AuAg4 [I4/mmm], (110) surface, 4.1 Å film by r2SCAN => vacuum work function 4.59 eV
RuB2 [Pmmn], (100) surface, 5.7 Å film by r2SCAN => vacuum work function 5.08 eV
YPt$_{2}$Si [Pnma], (100) face, 7.3 Å film by r2SCAN => vacuum work function 4.87 eV
Sc$_{6}$Ga$_{2}$N [Fm-3m], (111) face, 20.1 Å film by HSEsol => vacuum work function 3.89 eV
RuIr$_{3}$ [Pm-3m], (111) face, 4.4 Å film by PBEsol => vacuum work function 5.42 eV
Pt$_{2}$Cu$_{3}$Al$_{2}$ [R3m], (11-20) face, 4.1 Å film by HSE06 => vacuum work function 4.61 eV
Ag$_{3}$Cu [R-3m], (11-20) face, 7.0 Å film by r2SCAN => vacuum work function 4.15 eV
BaCd$_{2}$ [Imma], (110) face, 6.6 Å film by r2SCAN => vacuum work function 2.82 eV
ZrAuGa [P-6m2], (11-20) face, 8.7 Å film by HISS => vacuum work function 4.44 eV
DyCu2Si2 [I4/mmm], (100) surface, 7.8 Å film by PBEsol => vacuum work function 4.12 eV
VNi$_{5}$, thin (110)-oriented layer, about 9 Å thick ({311} on the underlying cubic axes), with Cu for the outermost Ni by r2SCAN => vacuum work function 4.58 eV
CoPt$_{4}$, thin (10-11)-oriented layer, about 7 Å thick ({733} on the underlying cubic axes), with Ir for the outermost Pt by HSE06 (remark: doubtful) => vacuum work function 5.24 eV
WSi$_{2}$C$_{3}$, thin (010)-oriented layer, about 14 Å thick (on the ordered crystal's own axes) by optB86b-vdW => vacuum work function 5.37 eV
Au$_{2}$Zn$_{3}$ [P-3m1], (10-10) face, 11.1 Å film by r2SCAN => vacuum work function 4.49 eV
Pd5Te [C2/m], (110) surface, 9.2 Å film by HSEsol => vacuum work function 5.05 eV
NiSeS [P2$_{1}$3], (001) face, 14.2 Å film by optB86b-vdW => vacuum work function 5.07 eV
Ca3Pd2Au7 [C2/m], (100) surface, 13.5 Å film by r2SCAN => vacuum work function 3.82 eV
VCu2, (101) film, about 10 Å thick ({331} on the underlying cubic axes), with Ni for the outermost Cu by HSE06 => vacuum work function 4.30 eV
TaCu [P4/nmm], (100) face, 11.1 Å film by r2SCAN => vacuum work function 4.22 eV
HfNiGe$_{2}$ [P4/nmm], (100) face, 7.6 Å film by r2SCAN => vacuum work function 4.29 eV
Au$_{2}$Sb [P6$_{3}$/mmc], (11-20) face, 8.3 Å film by r2SCAN => vacuum work function 4.74 eV
Sc$_{5}$S$_{6}$ [C2/m], (010) face, 10.9 Å film by PBEsol => vacuum work function 3.47 eV
Fe2Co2Ni [R3m], (11-20) surface, 7.4 Å film by HSE06 => vacuum work function 3.99 eV
PtCu$_{6}$ [R-3m], (10-11) face, 10.4 Å film by HSE06 => vacuum work function 4.26 eV